Calculated properties

Calculations on MnPd<sub>5</sub>S [P4/mmm, No. 123] with Boltzmann equation in the hybrid HSE06 yield a coherence fraction κ<sub>C</sub>/κ<sub>L</sub> at 300 K (HSE06, BTE) of 7.78 % and a HSE06-BTE average phonon linewidth normalized by frequency at 300 K of 3.11 %.
Calculations on scandium orthoaluminate perovskite [Pnma, No. 62] with Boltzmann equation in the hybrid HSE06 yield a coherence fraction κ<sub>C</sub>/κ<sub>L</sub> at 300 K (HSE06, BTE) of 6.00 %, a highest-to-lowest directional ratio of lattice thermal conductivity κ<sub>l</sub> at 300 K obtained by solving the BTE with HSE06 of 1.16, a lattice thermal conductivity along the least conductive direction at 300 K (BTE, HSE06) of 10.09 W/mK, a HSE06-BTE average phonon linewidth normalized by frequency at 300 K of 1.30 % and an average lattice thermal conductivity at 300 K (HSE06) of 10.86 W/mK.
With Boltzmann equation in the hybrid HSE06, we obtain for Sr<sub>2</sub>Ge<sub>3</sub>O<sub>8</sub> [P6<sub>3</sub>mc, No. 186] a coherence fraction κ<sub>C</sub>/κ<sub>L</sub> at 300 K (HSE06, BTE) of 14.74 %, a lattice thermal conductivity anisotropy κ<sub>max</sub>/κ<sub>min</sub> at 300 K (HSE06) of 1.02, a phonon thermal conductivity κ<sub>ph</sub> at 300 K in the direction of poorest heat conduction, calculated with HSE06 of 3.61 W/mK, a mean phonon Γ/ω (HSE06, 300 K) of 3.3 % and an average κ<sub>L</sub> at 300 K (HSE06, BTE) of 3.64 W/mK.
Calculations on β-NaFeO2-type magnesium silicon nitride with Boltzmann equation in the hybrid HSE06 yield a coherence fraction κ<sub>C</sub>/κ<sub>L</sub> at 300 K (HSE06, BTE) of 0.54 %, a highest-to-lowest directional ratio of lattice thermal conductivity κ<sub>l</sub> at 300 K obtained by solving the BTE with HSE06 of 1.14, a lattice thermal conductivity along the least conductive direction at 300 K (BTE, HSE06) of 53.47 W/mK, a HSE06-BTE average phonon linewidth normalized by frequency at 300 K of 0.42 % and an average lattice thermal conductivity at 300 K (HSE06) of 58.3 W/mK. When it is measured, the thermal conductivity is 21.9 W/(m K) (ceramic).
Calculations on Al<sub>2</sub>SiTe [I-42d, No. 122] with Boltzmann equation in the hybrid HSE06 yield a coherence fraction κ<sub>C</sub>/κ<sub>L</sub> at 300 K (HSE06, BTE) of 0.67 %, a highest-to-lowest directional ratio of lattice thermal conductivity κ<sub>l</sub> at 300 K obtained by solving the BTE with HSE06 of 1.10, a lattice thermal conductivity along the least conductive direction at 300 K (BTE, HSE06) of 15.06 W/mK, a HSE06-BTE average phonon linewidth normalized by frequency at 300 K of 0.67 %, an average κ<sub>L</sub> at 300 K (HSE06, BTE) of 16.02 W/mK and a HSE06 mean lattice thermal conductivity κ<sub>lat</sub> at 300 K including boundary scattering in 20 nm grains of 2.85 W/mK.
With Boltzmann equation in the hybrid HSE06, we obtain for AgCd<sub>2</sub>AlS<sub>4</sub> [I-42m, No. 121] a coherence fraction κ<sub>C</sub>/κ<sub>L</sub> at 300 K (HSE06, BTE) of 3.19 %, a highest-to-lowest directional ratio of lattice thermal conductivity κ<sub>l</sub> at 300 K obtained by solving the BTE with HSE06 of 1.05, a lattice thermal conductivity along the least conductive direction at 300 K (BTE, HSE06) of 2.73 W/mK, a HSE06-BTE average phonon linewidth normalized by frequency at 300 K of 2.52 %, an average κ<sub>L</sub> at 300 K (HSE06, BTE) of 2.82 W/mK and a HSE06 mean lattice thermal conductivity κ<sub>lat</sub> at 300 K including boundary scattering in 20 nm grains of 0.805 W/mK.
Calculations on AgZn<sub>2</sub>InTe<sub>4</sub> [I-42m, No. 121] with Boltzmann equation in the hybrid HSE06 yield a coherence fraction κ<sub>C</sub>/κ<sub>L</sub> at 300 K (HSE06, BTE) of 1.90 %, a highest-to-lowest directional ratio of lattice thermal conductivity κ<sub>l</sub> at 300 K obtained by solving the BTE with HSE06 of 1.02, a lattice thermal conductivity along the least conductive direction at 300 K (BTE, HSE06) of 4.23 W/mK, a HSE06-BTE average phonon linewidth normalized by frequency at 300 K of 1.49 % and an average lattice thermal conductivity at 300 K (HSE06) of 4.28 W/mK.
Calculations on PbZn<sub>2</sub>SiN<sub>4</sub> [Pmn2<sub>1</sub>, No. 31] with Boltzmann equation in the hybrid HSE06 yield a coherence fraction κ<sub>C</sub>/κ<sub>L</sub> at 300 K (HSE06, BTE) of 0.43 %, a highest-to-lowest directional ratio of lattice thermal conductivity κ<sub>l</sub> at 300 K obtained by solving the BTE with HSE06 of 1.28, a lattice thermal conductivity along the least conductive direction at 300 K (BTE, HSE06) of 25.42 W/mK, a HSE06-BTE average phonon linewidth normalized by frequency at 300 K of 0.76 % and an average lattice thermal conductivity at 300 K (HSE06) of 29.6 W/mK.
Calculations on MgZnTi2O6 [R3] with Boltzmann equation in the hybrid HSE06 yield a coherence fraction κ<sub>C</sub>/κ<sub>L</sub> at 300 K (HSE06, BTE) of 9.93 %, a lattice thermal conductivity anisotropy κ<sub>max</sub>/κ<sub>min</sub> at 300 K (HSE06) of 1.17, a phonon thermal conductivity κ<sub>ph</sub> at 300 K in the direction of poorest heat conduction, calculated with HSE06 of 5.29 W/mK, a mean phonon Γ/ω (HSE06, 300 K) of 2.8 % and an average κ<sub>L</sub> at 300 K (HSE06, BTE) of 5.87 W/mK.
With Boltzmann equation in the hybrid HSE06, we obtain for ν-neodymium borate a coherence fraction κ<sub>C</sub>/κ<sub>L</sub> at 300 K (HSE06, BTE) of 9.99 %, a highest-to-lowest directional ratio of lattice thermal conductivity κ<sub>l</sub> at 300 K obtained by solving the BTE with HSE06 of 1.47, a lattice thermal conductivity along the least conductive direction at 300 K (BTE, HSE06) of 2.85 W/mK, a HSE06-BTE average phonon linewidth normalized by frequency at 300 K of 2.36 % and an average lattice thermal conductivity at 300 K (HSE06) of 3.54 W/mK.
With Boltzmann equation in the hybrid HSE06, we obtain for AgZn<sub>2</sub>GaS<sub>4</sub> [I-42m, No. 121] a coherence fraction κ<sub>C</sub>/κ<sub>L</sub> at 300 K (HSE06, BTE) of 1.87 %, a highest-to-lowest directional ratio of lattice thermal conductivity κ<sub>l</sub> at 300 K obtained by solving the BTE with HSE06 of 1.11, a lattice thermal conductivity along the least conductive direction at 300 K (BTE, HSE06) of 5.31 W/mK, a HSE06-BTE average phonon linewidth normalized by frequency at 300 K of 1.75 % and an average lattice thermal conductivity at 300 K (HSE06) of 5.69 W/mK.
With Boltzmann equation in the hybrid HSE06, we obtain for tricalcium uranate (Ca<sub>3</sub>UO<sub>6</sub>) [R-3, No. 148] a coherence fraction κ<sub>C</sub>/κ<sub>L</sub> at 300 K (HSE06, BTE) of 8.53 %, a highest-to-lowest directional ratio of lattice thermal conductivity κ<sub>l</sub> at 300 K obtained by solving the BTE with HSE06 of 1.01, a lattice thermal conductivity along the least conductive direction at 300 K (BTE, HSE06) of 5.51 W/mK, a mean phonon Γ/ω (HSE06, 300 K) of 1.9 % and an average lattice thermal conductivity at 300 K (HSE06) of 5.55 W/mK.